At the r²SCAN level, H_i in a-In-W-O (In:W = 14:1) (remark: a learned potential made the glass; not checked against measurements; the RPA puts such levels lower in energy; single trapped electrons weren't searched, and may be lower in hybrids; some of its traps are shallow in r2SCAN, and may ionise in a larger cell) shows a standard deviation of the (+1/-1) charge transition level over sites of 0.17 eV and a standard deviation over sites of the transition level ε(+1/-1), including any exothermic hop at each charge of 0.16 eV. According to r²SCAN, substitutional Ti on the Si site complexed with substitutional C on the Si site (Ti_{Si}–C_{Si}) in beta-silicon nitride (P6_3/m) (μ_tot(q = -1) = 1 μB, μ_tot(q = -2) = 0 μB, q = -1 in a metastable atomic configuration) (remark: the spin is unsure; such energies were too low in their lab check) has a vertical emission energy for radiative capture of an electron by the defect in charge state -1 of 0.85 eV, a Franck-Condon photoionization energy for electron release from charge -2 of 3.49 eV, a vertical photoluminescence energy for hole capture at charge -2 of 1.49 eV and an optical ionization energy (vertical) for hole detrapping from charge -1 of 4.13 eV. According to harmonic transition-state theory on RPBE//rev-vdW-DF2, the reaction cyclo[CH(SiI2)CHCHCHCH]* → cyclo[CH(SiI)CHCHCHCH]* + I* on Si-terminated HfSi(210) (axes b < c < a) has a log10 of the forward rate coefficient in s⁻¹ at 200 °C of 12.3, a log10 of the forward rate coefficient in s⁻¹ at 300 °C of 12.4, a log10 of the forward rate coefficient in s⁻¹ at 400 °C of 12.4 and a log10 of the reverse rate constant in s⁻¹ at 300 °C, per site at unit coverages of 9.3. According to ωB97M(2) with measured sublimation enthalpies and rev-vdW-DF2's formation energy of the solid, the reaction 7/4 TiI4(g) + 4 Si2Cl6(g) → TiSi(s) + 3/4 TiCl4(g) + 7 SiCl3I(g) (remark: the same calculation in ωB97M-V missed its lab check) has a ΔH_298K for the reaction of 0.02 eV.